DFT results

Calculations on a Zn atom (bonded to 4 O; 2.78 Å from the defect) at an O vacancy (charge +2; the missing O was bonded to 1 In and 3 Zn; nearest metals Zn at 2.1 Å, In at 2.2 Å, Zn at 2.7 Å, Zn at 2.8 Å and Ga at 3.3 Å) in amorphous InGaZnO4 with a low mass density of 5.53 g cm⁻³ with LAK on r2SCAN geometries (remark: such values missed their lab check; a learned potential made the glass) yield a quadrupole coupling C_Q of ⁶⁷Zn of 18.4 MHz. With PBEsol + defect scattering theory, we obtain for a substitutional Mo impurity at the Ti site in titanium disilicide (space group Fddd) (a < b < c) (remark: not checked against measurements) a residual resistivity in the dilute limit (averaged over directions) of 6.88 μΩ cm per at.%. With DFT (r2SCAN), we obtain for elemental silicon (space group Fd-3m) (uniaxial tension along [100] superimposed on a constant hydrostatic pressure of 4 GPa, other stress components relaxed, stress and strain relative to the hydrostatic state) a lowest phonon frequency (over a small supercell's wavevectors without the translations, negative if imaginary, at 22.5% tensile strain) of 3.39 THz. Calculations on F trapped at a vacancy of Si in cobalt monosilicide (space group P213) (F neighboring 6 Co and 3 Si, vacancy creation included, reference states: F2(g) for added F, elemental silicon for removed Si) with PBEsol on rescaled r2SCAN geometries (remark: not checked against measurements) yield a solution energy (without zero-point energy) of 2.54 eV and a solution energy (with zero-point energy from r2SCAN) of 2.55 eV. Calculations on Pt cluster with 6 atoms on Ru(0001) (no reaction with the surface) with DFT-PBEsol (remark: the same calculation in r2SCAN+rVV10 missed its lab check; a larger cell may hold a lower, longer shape) yield an energy of the heaped or upright form less the flat-lying form of 1.50 eV. With DFT (r2SCAN), we obtain for Sc-doped wurtzite GaN with Sc on 41.7% of cation sites ((0001) film, -3% biaxial strain, one Ga28Sc20N48 SQS, single-domain) (remark: the same calculation in r2SCAN+rVV10 missed its lab check) a piezoelectric constant d33,f of a clamped film (along its normal) of 2.91 pm/V. With harmonic transition-state theory on optB88-vdW//rev-vdW-DF2, we obtain for the reaction Mo(acac)* + H* → Mo* + Hacac* on Mo(321) (Hacac: acetylacetone (enol), acac: acetylacetonate) (remark: the same calculation in rev-vdW-DF2 missed its lab check on barriers; a much lower path may exist; only an estimate, as no saddle converged) a log10 of the forward rate constant in s⁻¹ (200 °C, per site at unit coverages) of -13.3, a log10 of the forward rate constant in s⁻¹ (300 °C, per site at unit coverages) of -8.4, a log10 of the forward rate constant in s⁻¹ (400 °C, per site at unit coverages) of -5.0 and a log10 of the backward rate constant in s⁻¹ (300 °C, per site at unit coverages) of 3.1. With r2SCAN on r2SCAN+rVV10 geometries, we obtain for a surface N atom (bonded to 2 H and Si, and to B of the adsorbate; 0.9 Å below the adsorbate-free surface's top heavy atom) beside intact adsorbed BF3 on amorphous Si3N4 with 4.3 NH2 and 4.3 NH per nm² (coverage 0.86 per nm²) (remark: one small patch, and a learned potential made the glass; the surface is metastable, as it has a lower form) a Bader charge of N (ground state) of -1.65 e and a Bader charge of N (with the core hole, counting its charge) of -1.49 e. Calculations on transfer of CO from adsorbed Ir(CO) to the Ir(211) surface, leaving an Ir adatom with harmonic transition-state theory on optB88-vdW//rev-vdW-DF2 (remark: the same calculation in rev-vdW-DF2 missed its lab check on barriers) yield a log10 of the forward rate constant in s⁻¹ (200 °C) of 7.8, a log10 of the forward rate constant in s⁻¹ (300 °C) of 8.6, a log10 of the forward rate constant in s⁻¹ (400 °C) of 9.2 and a log10 of the backward rate constant in s⁻¹ (300 °C, per site at unit coverages) of 8.4. With optB88-vdW//rev-vdW-DF2, we obtain for CCHCC adsorbed on CoAl(110) exposing both Al and Co atoms (remark: the same calculation in rev-vdW-DF2 missed its lab check) a formation energy (against CH4(g) and H2(g)) of 5.49 eV. Calculations on the first transition state in the aqueous cleavage of the As-O bond of As(OH)2-OAs(OH)2 (a cluster model of the native oxide of a III-V compound of As) by water (3 further explicit waters, in pure water, associative path; at this point: As-O forms) with B3LYP-D4/C-PCM yield a As-O distance (bond to the leaving group) of 2.152 Å, a magnitude of the imaginary frequency of 30 cm-1, a As-O distance (forming bond) of 3.073 Å and an angle between the forming bond and the bond to the leaving group of 175 degrees. With PBEsol + Boltzmann transport with a constant mean free path, we obtain for the Ba-Pd-Bi compound BaPd2Bi2 (space group P21/m) (crystal structure from r2SCAN, cell edges b, a, c in order of increasing length) (remark: the same calculation in r2SCAN missed its lab check; without dispersion, so weakly bound layers or chains may lie too far apart; so anisotropic that a polycrystal's value can lie far from the mean) an ordinary weak-field Hall coefficient at 295 K (negative if electron-like) (averaged over directions) of 1.77 ×10⁻¹⁰ m³/C. With LDA on r2SCAN+rVV10 geometries, we obtain for the 180° domain wall on (10-10) in wurtzite Al0.667Ca0.167Si0.167N (the zigzag inversion boundary IDB*, one random arrangement of 216 sites) (remark: not checked against measurements; a lower form on the path isn't counted) a wall energy of 159 mJ/m² and a mean barrier for the wall to move one step, held flat of 485 mJ/m². With r2SCAN on HSE06 geometries, we obtain for interstitial N in alpha-quartz silicon(IV) oxide (charge 0, spin 1/2, about C1 symmetry, nucleus: Si with 4 O at 1.61 to 1.62 Å, 2.74 Å from the atom with the most spin) (remark: the isotropic part lacks core polarization) an isotropic ²⁹Si hyperfine coupling a of 0.45 MHz and an axial ²⁹Si hyperfine coupling b (A∥ = a + 2b) of -0.53 MHz. With HSE06 on r2SCAN+rVV10 geometries, we obtain for a substrate-free ZrO2 film 8 cation layers thick, cut parallel to the (001) plane of the non-polar Pbcn crystal (indexing cell: 5.0 × 5.6 × 5.2 Å, adsorbates: none) (remark: not checked against measurements; the Pbcn crystal isn't quite a minimum; the film left that phase as it relaxed, and what it became depends on the search) an excess energy per surface area (mean of both faces, relative to the crystal) of 1.474 J/m², an energy relative to the bulk monoclinic (P21/c) phase of 436.8 meV per cation and a magnitude of the difference between its faces' vacuum levels of 0.00 eV. Calculations on SiH3Me adsorbed on bare Cu(111) (non-dissociative adsorption, θ = 1.14 nm⁻²) with vdW-DF2 (remark: the same calculation in r2SCAN+rVV10 missed its lab check) yield an adsorption energy (negative if bound) of -0.25 eV. Calculations on an S atom (in CH3O2S; bonded to 2 O and C) of reacted MeSO3H (split into CH3O2S (on Ti) and OH (on Ti)) on clean (100) surface of TiN (surface coverage 0.86 nm⁻²) with r2SCAN on r2SCAN+rVV10 geometries (remark: other products may be lower) yield a Bader charge of S (ground state) of 1.95 e, a Bader charge of S (with the core hole, counting its charge) of 1.32 e and an adsorbate's gain of Bader electrons with the core hole (which overstates the charge transfer) of 0.65. With HISS, we obtain for oxygen interstitial defect in a-In-Zn-O, In/Zn = 5/1 (site where the 0 charge state forms a peroxide anion, each O coordinated to two In, at 2.16 and 2.24 Å for one O and 2.16 and 2.28 Å for the other) (remark: a learned potential made the glass; not checked against measurements, and a related check on crystals missed; one site in one model; includes a lasting rearrangement of the glass) a transition level below conduction band (0/-2) of 0.75 eV and a transition level above valence band (0/-2) of 1.89 eV. With LAK on r2SCAN geometries, we obtain for an O atom (of a hydroxyl; neighbours In at 2.23 Å (which has 6 O), In at 2.32 Å (6 O), In at 2.33 Å (6 O); H at 0.970 Å; 0.97 Å from the defect) at interstitial H (charge +1; as a hydroxyl; nearest metals In at 2.5 Å, In at 2.6 Å, In at 2.7 Å, In at 2.8 Å and In at 3.0 Å) in In2O3 with an amorphous structure (remark: such values missed their lab check; a learned potential made the glass) a quadrupole coupling C_Q of ¹⁷O of -6.45 MHz and a field-gradient asymmetry η of 0.24. With transition-state theory on r2SCAN+rVV10, we obtain for the reaction HfCl4 → HfCl3* + Cl* at a full inhibitor layer of ethanol (bound by EtOH → C2H5O* + ½ H2; 5.4 per nm²) on clean Co(0001) (supercell area 1.47 nm², p_gas = 10 Pa) (remark: not checked against measurements; from a constrained structure, not a true saddle; the inhibitors move aside, over an unknown barrier; the product can fall back, so it assumes a further step that takes 1 s; the top may be a constrained point on the way into the layer; with estimated vibrations) a log10 of the net rate per site in s⁻¹, ignoring competing reactions (150 °C) of -2.6, a log10 of the net rate per site in s⁻¹, ignoring competing reactions (250 °C) of -4.5 and a log10 of the net rate per site in s⁻¹, ignoring competing reactions (350 °C) of -5.7. Calculations on an isolated pair of neutral Sc and Br atoms (lowest electronic state found, relative to the separate atoms) with scalar-relativistic CCSD(T) (remark: not checked against measurements) yield an interaction energy (0.25 Å apart) of 7975.2 eV, an interaction energy (0.3 Å apart) of 5203.8 eV, an interaction energy (0.35 Å apart) of 3602.1 eV, an interaction energy (0.4 Å apart) of 2563.0 eV, an interaction energy (0.45 Å apart) of 1796.8 eV and an interaction energy (0.5 Å apart) of 1294.3 eV. Calculations on interstitial H in polar orthorhombic hafnium(IV) oxide (space group Pca21) (charge -1, C1 symmetry, local vibrational mode: the 3rd highest of 3) with PBEsol at r2SCAN's lattice yield a harmonic wavenumber (96-site cell, one k-point) of 1063 cm-1. With DFT (r2SCAN), we obtain for the 13 O atoms (those within 4 Å of the defect) at an O vacancy (charge 0; the missing O was bonded to 2 In and 2 Zn; nearest metals Zn at 1.7 Å, Zn at 1.8 Å, In at 2.4 Å, In at 2.7 Å and Zn at 2.7 Å) in amorphous 5:1:3 indium-gallium-zinc oxide (remark: not checked against measurements; a learned potential made the glass) a mean initial-state O 1s binding-energy shift (relative to the same atoms without the defect) of 0.01 eV. With r2SCAN on r2SCAN+rVV10 geometries, we obtain for a Cl atom (bonded to Al and 2 Ni of the surface) of adsorbed atomic Cl on clean (110) surface of NiAl (surface coverage 1.08 nm⁻²) a Bader charge of Cl (ground state) of -0.72 e, a Bader charge of Cl (with the core hole, counting its charge) of -0.14 e and an adsorbate's gain of Bader electrons with the core hole (which overstates the charge transfer) of 0.42. With TASK on r2SCAN geometries, we obtain for ZnO (P63mc) at a doping level of 2.6×10²¹ cm⁻³ (6.25% substitution of O by Br) (periodic charge-neutral doping, pristine r2SCAN lattice constants, SOC not included) (remark: the same calculation in HSE06 missed its lab check) a rise of the absorption edge (undoped host with as many electrons in rigid bands) of 1.948 eV, an optical effective mass (undoped host with as many electrons in rigid bands) of 0.559 m_e and a unscreened plasma energy (undoped host with as many electrons in rigid bands) of 2.55 eV. Calculations on adsorbed Si2H6 + adsorbed Cl → adsorbed SiH3SiH2 + adsorbed HCl on Si-terminated tetragonal WSi2(112) with r2SCAN+rVV10//rev-vdW-DF2 (remark: the same calculation in rev-vdW-DF2 missed its lab check; a lower path, on which other bonds change too, may exist) yield an activation barrier from the separately adsorbed reactants of 1.47 eV. With DFT (r2SCAN), we obtain for Ta vacancy in Ta2Si (space group I4/mcm) (remark: this method missed its lab check on diffusion in compounds) an effective formation energy (stoichiometric crystal at 300 °C) of 2.74 eV. Calculations on cleavage of the RhCl2–H bond in gas-phase RhHCl2 with r2SCAN-D4//ωB97X-D3(BJ) (remark: not checked against measurements; a ground state's spin is unsure) yield a bond dissociation energy at 0 K of 2.57 eV. Calculations on the reaction O-H* + SiHCl3 → O-SiHCl2* + HCl on amorphous Si2N2O substrate exposing 1.7 NH2, 3.4 OH and 3.4 NH sites per square nanometer (supercell area 1.18 nm², p_gas = 10 Pa) with transition-state theory on optB88-vdW//r2SCAN+rVV10 (remark: r2SCAN+rVV10 missed its lab check on sticking probabilities; includes a surface proton's move; its edge-sharing tetrahedra may be unusually reactive; one patch of a glass that a learned potential made; the slab has a lower form) yield a Arrhenius activation energy of the reaction from the adsorbed state (250 °C) of 0.21 eV and a log10 of the rate constant of the reaction from the adsorbed state in s⁻¹ (250 °C) of 10.4. Calculations on the gas-phase dissociative ionization e⁻ + mmp → Me2CO⁺ + CH2OMe + 2 e⁻ (parent molecule: 1-methoxy-2-methyl-2-propoxyl radical) with ωB97M-V//ωB97X-D3(BJ) (remark: not checked against measurements) yield a thermochemical threshold energy at 0 K of 9.51 eV. Calculations on the 10 O atoms (those within 4 Å of the defect) at an O vacancy (charge +2; the missing O was bonded to 1 In and 3 Zn; nearest metals Zn at 2.2 Å, Zn at 2.6 Å, In at 2.7 Å, Zn at 2.7 Å and Zn at 3.3 Å) in amorphous 3:1:1 indium-gallium-zinc oxide with DFT (r2SCAN) (remark: not checked against measurements; a learned potential made the glass; without the cell's charged background, about 0.2 eV higher per unit of positive charge) yield a mean initial-state O 1s binding-energy shift (relative to the same atoms without the defect) of 0.15 eV. Calculations on the gas-phase ion-pair formation e⁻ + HNEtMe → C2H5⁻ + NHMe⁺ (rearranged) + e⁻ (parent molecule: ethylmethylamine) with r2SCAN-D4//ωB97X-D3(BJ) (remark: not checked against measurements) yield a thermochemical threshold energy at 0 K of 9.69 eV.